First-principles data

cubic Al3Cu (Pm-3m)
functional: DFT-PBE
remark: doubtful: it includes the strain energy of another functional's geometry
ΔE_mix vs. Fm-3m Cu and Fm-3m Al: -42.08 meV/atom